| compound | case | theory | remark | surface density of contacts between the film's Al and the electrode's Pt [per nm²] | d_min(Al_film–Pt_electrode) [Å] | mean contact distance d(Al_film–Pt_electrode) [Å] |
|---|---|---|---|---|---|---|
| parallel-plate capacitor of wurtzite-type Al0.67Sc0.33N(0001) with both Pt(111) plates grounded | 8 cation planes thick, ordered alloy with zigzag chains of the rarer cation, fcc Pt strained to fit the film, abrupt single-domain model, with Hf in place of all the outermost cations at its top interface, polarized toward the top interface, at the interface that the polarization points away from | r2SCAN+rVV10 | not checked against measurements | 21.7 | 3.00 | 3.04 |
| parallel-plate capacitor of wurtzite-type AlN(0001) with both Pt(111) plates grounded | 8 cation planes thick, fcc Pt strained to fit the film, abrupt single-domain model, with 1/3 N added for each outermost cation at its top interface, polarized away from the top interface, at the interface that the polarization points toward | r2SCAN+rVV10 | not checked against measurements; an electrode reconstructed | 28.0 | 2.47 | 2.72 |